First-principles data

When Sr3Cu2Si2 in C2/m is calculated with r²SCAN, the mean Bader charge (Sr) is 1.32 e, the mean Bader charge (Cu) is -0.72 e and the mean Bader charge (Si) is -1.27 e.

When Mg8AuZn2 intermetallic in C2/m is calculated with r²SCAN, the interband ε2 (3 eV) is 5.8 and the interband ε2 (5 eV) is 1.3.

We ran r2SCAN+rVV10 on NaBaInS3 in Cmcm and found that its electron mass (along a) is 0.22 m_e, its electron mass (along b) is 0.82 m_e and its electron mass (along c) is 1.1 m_e.

When 193Ir Mössbauer spectroscopy of titanium rhodium iridium boride Ti7Rh4Ir2B8 in Pm is calculated with r²SCAN, the mean isomer shift against Ir metal is 0.74 mm/s.

We ran r²SCAN on the hafnium antimonide HfSb in Cmcm and found that its formation energy is -0.62 eV per atom.

When LaUS3 in Pnma is calculated with r²SCAN, the electrons per atom (filled shells, S 3p) is 4.5 and the band centre from the Fermi level (filled shells, S 3p) is -3.94 eV.

We ran r²SCAN on La4PtAg3 intermetallic in P4/mmm and found that its plasma frequency is 4.40 eV, its rms Fermi velocity is 4.76 ×10⁵ m/s, its resistivity times mean free path is 13.0 ×10⁻¹⁶ Ω m², its lowest plasma frequency is 4.02 eV, its highest plasma frequency is 4.57 eV and its resistivity times mean free path along best axis is 11.9 ×10⁻¹⁶ Ω m².

When the bismuth zirconium oxide Bi5Zr2O12 in C2/m is calculated with r²SCAN, the density is 8.06 g/cm³.

We ran r2SCAN+rVV10 on NaNb2PS10 in C2/c and found that its electron mass within layers is 8.5 m_e, its electron density of states mass is 9.4 m_e, its effective density of conduction states at 300 K is 7.3e+20 per cm³, its distance to the next conduction band is 0.00 eV, its hole mass is 7.2 m_e and its hole mass within layers is 5.4 m_e.

We ran r²SCAN on Ta2WMn in Pmma and found that its unscreened plasma energy of free electrons is 5.74 eV, its least unscreened plasma energy over polarisations is 5.12 eV, its lowest plasmon is 23.03 eV, its sunlight absorbed by an opaque piece is 39 %, its daylight through a 10 nm film is 16 % and its width of hyperbolic range is 0.00 eV.

When Y3Fe2Sn4 intermetallic in P-1 is calculated with r²SCAN, the electrons per atom (filled shells, Y 4d) is 2.1, the band centre from the Fermi level (filled shells, Y 4d) is -2.22 eV, the electrons per atom (filled shells, Fe 3d) is 6.7, the band centre from the Fermi level (filled shells, Fe 3d) is -2.65 eV, the electrons per atom (filled shells, Sn 5s) is 1.4 and the band centre from the Fermi level (filled shells, Sn 5s) is -7.80 eV.

We ran r2SCAN+U on MnInAlF6 in P312 and found that its mean spins with what they induce (Mn) is 5 μB.